Q: What does PBEsol give for a neutral In vacancy in FeInO₃ [P6₃/mmc, hexagonal] (30-atom supercell, elemental reference states) (remark: doubtful)?
A: The formation energy is 2.97 eV.

Q: What does MACE-MPA-0 (machine-learned potential) give for a neutral As vacancy (site 1 of 3) in Al4As3Bi [P3m1] (32-atom cell, from the pure elements)?
A: The formation energy is 3.53 eV.